Task: estimate the r2SCAN+rVV10 result for a surface Si atom (bonded to 3 Si, and to Hf of the adsorbate; 0.1 Å above the adsorbate-free surface's top heavy atom) beside the adsorbed product of the step Si-H* + HfCl4 → Si-HfCl3* + HCl on Si(110), with one H on each top Si atom (coverage 0.80 per nm²) (remark: the product may have lower forms).
Answer: shortest bond length Si-Si 2.36 Å, longest bond length Si-Si 2.37 Å and bond length Si-Hf (to the adsorbate) 2.67 Å